Formula	Symmetry	System	Theory	Computed E_g^dir [eV]
HfO6SnSr2	P4/mmm	keeping the Sr2TiSnO6 lattice	optB88-vdW	3.251